Computed values

PBEsol run on (110)-oriented orthorhombic SrWO4 surface [No. 36], 7.5 Å slab finished: calculated lowest direct band-gap energy E_dir = 3.386 eV